Computed values

- Ga4In3P2As5 (space group Cm, #8): r2SCAN+D3(BJ)-ATM harmonic average of the effective mass of holes over crystal directions 0.130 m_0
- Ga4AuPd3Sr2 (space group P-4m2, #115), Au_i^0, 30-atom cell: r2SCAN+rVV10 density of states within about 0.4 eV of the Fermi energy 0.442 states/eV per atom
- La4As2TeS (110) (space group Imma, #74), 6.1 Å film: HISS vacuum work function 2.75 eV
- MoCr, (010) film, about 11 Å thick ({110} on the underlying cubic axes): DFT (PBEsol) lattice constant a 3.006 Å, lattice parameter b 4.172 Å, mean nearest-neighbour distance 2.507 Å, thickness between the outermost atoms 8.579 Å
- Sn2ZnCdAs4 (space group I-4, #82): TASK harmonic average of the effective mass of holes over crystal directions 0.095 m_0
- GaZn7Ag3Sr3 (space group P-1, #2), middle pair: DFT (PBEsol) density of states within about 0.4 eV of the Fermi energy 0.443 states/eV per atom, pair interaction energy E_int (negative values indicate attraction) 0.020 eV
- ZnHgSe2 (space group I-42d, #122): DFT (r2SCAN) second-order elastic constant C44 29.49 GPa, ν (Hill average) 0.338, longitudinal wave velocity of the polycrystalline aggregate 3.538 km/s, transverse elastic wave velocity in the polycrystal 1.750 km/s, Debye temperature from elastic constants 197.8 K
- SnInAu (space group P42/mmc, #131), Al_Sn, 1 in 8: r2SCAN+SOC (remark: doubtful) ΔE_sub -0.35 eV
- Sc3Au2Ga4 (space group C2/m), Ge substituting for Ga (next to 1 Au and 2 Ga), 1 in 16: DFT (r2SCAN) ΔE_sub 0.24 eV
- Ga3P2As (space group C222, #21), V_P^0 (site 2 of 3), 24-atom cell, from the pure elements: DFT (r2SCAN) E_form 3.73 eV
- SiSn (100) (space group Pmna, #53), 4.2 Å film, hydrogen-capped: hybrid DFT (HSE06) calculated direct band gap 2.296 eV
- FeSO4 (space group Pnma), neutral H interstitial, 48-atom cell: r2SCAN+rVV10 calculated largest eigenvalue gap in the neighborhood of the Fermi level 0.713 eV, calculated E_LUMO − E_HOMO 0.000 eV
- Sn4ZrS4Se6 (space group P3m1, #156), P_Se (site 4 of 6), 1 in 18: HSE06+D3(BJ) (remark: doubtful) calculated largest eigenvalue gap in the neighborhood of the Fermi level 0.814 eV, net spin magnetisation per cell 0.000 Bohr magnetons, maximum atom-resolved spin moment 0.000 Bohr magnetons
- SnAu2BaS4 (010) (space group I222, #23), 11.5 Å film: HISS calculated direct band gap 2.805 eV
- Ca3Ir2Si4 (space group C2/m): TASK density of states within about 0.4 eV of the Fermi energy 0.358 states/eV per atom
- Ta2Hf2C3 (001) (space group C2/m, #12), 10.6 Å film: r2SCAN+SOC surface energy per unit area 2.53 J/m²